Computed values

At the r2SCAN-L level, S6Sn3Te2Zr [P3m1, No. 156] shows a calculated energy gap of 0.00 eV.
At the DFT (r2SCAN) level, BeHg3S2Te2 [R3m, No. 160] shows a calculated energy gap of 0.00 eV.
According to DFT (PBEsol), a sheet of CoFeIP (remark: doubtful) has a calculated energy gap of 0.00 eV.
At the hybrid DFT (HSE06) level, Ca2O4Sn [Fddd, No. 70] (fixed Sr2SnO4 cell) shows a calculated energy gap of 3.76 eV. In the lab, unstrained Ca2O4Sn (Pbam) shows a band gap of 5.05 eV.
According to DFT (r2SCAN), CaMgPH [P63mc] has a calculated energy gap of 1.61 eV.
At the r2SCAN-L level, Mg4Zn3CdSe8 [C2] (+1.5% uniaxial strain along [001]) shows a calculated energy gap of 2.13 eV.
According to hybrid DFT (HSE06), Cd2Mg4S5Se [P3m1] has a calculated energy gap of 2.27 eV.
According to hybrid DFT (HSE06), Cu2Ga3NiSc2Zr [Cm, No. 8] has a calculated energy gap of 0.00 eV.
At the DD-r2SCANH level, Mg2PbZnS4 [P3m1] shows a calculated energy gap of 2.49 eV.
According to sX-LDA, face-centered cubic Ar has a calculated energy gap of 9.64 eV. Experiment gives it a band gap of 14.16 eV (solid, 4.2 K, exciton absorption series limit).
At the MN15 level, Ag2S3SeSnSr [P2, No. 3] shows a calculated energy gap of 2.55 eV.
According to rev-vdW-DF2, AlSSbSi [P3m1, No. 156] has a calculated energy gap of 0.72 eV.
According to DFT (LDA), ordered Sn0.4Ge0.6S0.2Se0.8 [R3m, No. 160] (-1.2% equibiaxial strain in (10-10)) has a calculated energy gap of 0.30 eV.
At the HISS level, Ir2Co3PtAl2 [Pmmm] (+1% biaxial strain in the (001) plane, other dimensions held) shows a calculated energy gap of 0.00 eV.
At the hybrid DFT (HSE06) level, Pb3Se2Te3Zn2 [Immm, No. 71] shows a calculated energy gap of 0.38 eV.
According to vdW-DF3-opt1, hexagonal Si2W [P6_222, No. 180] has a calculated energy gap of 0.00 eV. As measured, Si2W (hexagonal, P6222) has a band gap of 0.4 eV (film, from temperature dependence of resistivity, resistivity versus temperature).